Simulation summary

With hybrid DFT (HSE06), we obtain for AlGa (Cmcm, #63) (in the AlSb lattice) (remark: without LO-TO splitting) a highest-frequency Γ mode without LO–TO splitting of 202 cm-1.